NaMnVO4 (space group #62)
functional: r2SCAN+U
sodium phonon band centre: 186 cm^-1
manganese phonon band centre: 172 cm^-1
vanadium phonon band centre: 418 cm^-1
oxygen phonon band centre: 415 cm^-1

K2Na2CeO4 (space group #12)
functional: DFT-r2SCAN
potassium phonon band centre: 139 cm^-1
sodium phonon band centre: 228 cm^-1
cerium phonon band centre: 157 cm^-1
oxygen phonon band centre: 319 cm^-1

MgO (space group P63/mmc)
functional: DFT-r2SCAN
magnesium phonon band centre: 349 cm^-1
oxygen phonon band centre: 446 cm^-1

Ca4Sb2Te (space group #122)
functional: r2SCAN+rVV10
calcium phonon band centre: 156 cm^-1
antimony phonon band centre: 102 cm^-1
tellurium phonon band centre: 88 cm^-1

mawbyite (PbFe2(AsO4)2(OH)2)
functional: r2SCAN+U
lead phonon band centre: 63 cm^-1
iron phonon band centre: 238 cm^-1
hydrogen phonon band centre: 1642 cm^-1
arsenic phonon band centre: 323 cm^-1
oxygen phonon band centre: 444 cm^-1

Ag3VTe4 (space group #215)
functional: r2SCAN+rVV10
silver phonon band centre: 100 cm^-1
vanadium phonon band centre: 234 cm^-1
tellurium phonon band centre: 113 cm^-1

TiS (titanium monosulfide) (space group #187)
functional: DFT-r2SCAN
titanium phonon band centre: 264 cm^-1
sulfur phonon band centre: 312 cm^-1

Ba3MgSb2O9 (space group P-3m1)
functional: DFT-r2SCAN
barium phonon band centre: 116 cm^-1
magnesium phonon band centre: 291 cm^-1
antimony phonon band centre: 237 cm^-1
oxygen phonon band centre: 391 cm^-1

Cu2InGaO4 (space group P-3m1)
functional: DFT-r2SCAN
copper phonon band centre: 160 cm^-1
indium phonon band centre: 189 cm^-1
gallium phonon band centre: 205 cm^-1
oxygen phonon band centre: 469 cm^-1

ZnFeSi2O6 (space group C2/c)
functional: r2SCAN+U
zinc phonon band centre: 186 cm^-1
iron phonon band centre: 199 cm^-1
silicon phonon band centre: 589 cm^-1
oxygen phonon band centre: 510 cm^-1

Te2O3F2 (space group #2)
functional: r2SCAN+rVV10
tellurium phonon band centre: 180 cm^-1
oxygen phonon band centre: 432 cm^-1
fluorine phonon band centre: 276 cm^-1

AgIn2AsTe2 (space group #119)
functional: r2SCAN+rVV10
silver phonon band centre: 81 cm^-1
indium phonon band centre: 116 cm^-1
arsenic phonon band centre: 166 cm^-1
tellurium phonon band centre: 109 cm^-1

MgNi3B2 (space group P6422)
functional: DFT-r2SCAN
magnesium phonon band centre: 245 cm^-1
nickel phonon band centre: 233 cm^-1
boron phonon band centre: 528 cm^-1

ZrPdGe (space group #62)
functional: DFT-r2SCAN
centroid of the phonon DOS: 165 cm^-1
ΘD from the first moment of the phonon DOS: 317 K
max. phononic bandgap width: 7 cm^-1
E_ZPE: 30.7 meV per atom
cV(298 K): 0.261 kJ/(kg K)

AgSeF6 (space group Fm-3m)
functional: DFT-r2SCAN
silver phonon band centre: 124 cm^-1
selenium phonon band centre: 279 cm^-1
fluorine phonon band centre: 211 cm^-1

BeGeN2 (space group #122)
functional: DFT-r2SCAN
beryllium phonon band centre: 617 cm^-1
germanium phonon band centre: 293 cm^-1
nitrogen phonon band centre: 636 cm^-1